With HSE, we obtain for N on O's site next to a vacancy of O in wurtzite ZnO (space group P63mc) (charge 0, spin 1/2, about Cs symmetry, nucleus: Zn with 3 O at 1.93 to 1.98 Å, 3.37 Å from the atom with the most spin) (remark: this charge is never the stable one; the isotropic part lacks core polarization) a ⁶⁷Zn A-tensor principal value closest to zero of 55.5 MHz, a middle ⁶⁷Zn A-tensor principal value (ordered by magnitude) of 55.8 MHz and a zinc-67 hyperfine interaction along the principal axis of strongest coupling of 69.8 MHz.
With HSE, we obtain for Cr on Ga's site in InGaZnO4 (space group P2/m) (Ga and Zn ordered in rows, charge +1, spin 1, about Cs symmetry, nucleus: Zn with 4 O at 1.96 to 2.01 Å, 3.23 Å from the atom with the most spin, mean of 2 alike) (remark: the isotropic part lacks core polarization) a ⁶⁷Zn A-tensor principal value closest to zero of 2.54 MHz, a middle ⁶⁷Zn A-tensor principal value (ordered by magnitude) of 2.63 MHz and a zinc-67 hyperfine interaction along the principal axis of strongest coupling of 3.22 MHz.